DFT results

rutile TiO2 supercell (8 formula units) with 6 Sn substituting for Ti, single SQS, zero stress, space group Cm, ideal rutile axes with a ≤ b by GGA-PBEsol (remark: the same calculation in PBEsol on the r2SCAN+rVV10 structure missed its lab check) → electronic dielectric constant along a 4.97, ε∞ along b 4.97, high-frequency relative permittivity parallel to the c axis 5.60